We ran r2SCAN meta-GGA on a (10$\bar{1}$0) thin film of Ag$_{6}$Ba$_{2}$La (about 7 Å thick ({11-20} on the underlying hexagonal axes), with Hg for the outermost Ag) and found that its work function is 3.10 eV. When NaO$_{3}$(010) surface (Imm2, orthorhombic) (13.5 Å film) is calculated with vdW-DF, the work function is 5.35 eV.